First-principles data

crystal  space group  case  method  remark  result
Ir  Fm-3m  La on Ir's site  r2SCAN + defect scattering theory  -  specific residual resistivity (dilute limit) 4.55 μΩ cm per at.%
Al3Nb  I4/mmm  Ru on Al's site, the 4d Al site, D022 structure  LAK + defect scattering theory  not checked against measurements; only the initial slope, as a whole at.% may add far less; may not be converged with the cell's size  Δρ0,avg/c in the dilute limit 388 μΩ cm per at.%
PtSi  Pnma  Pt vacancy  RPBE + defect scattering theory  not checked against measurements; the crystal distorts easily, so it may depend on the cell  Δρ0,avg/c in the dilute limit 36.6 μΩ cm per at.%
Al8Mo3  C2/m  antisite Mo on the Al sublattice, Wyckoff 4i Al site, nearest atom Al at 2.68 Å, cell angle β = 101°  LAK + defect scattering theory  not checked against measurements; only the initial slope, as a whole at.% may add far less; may not be converged with the cell's size  Δρ0,avg/c in the dilute limit 5780 μΩ cm per at.%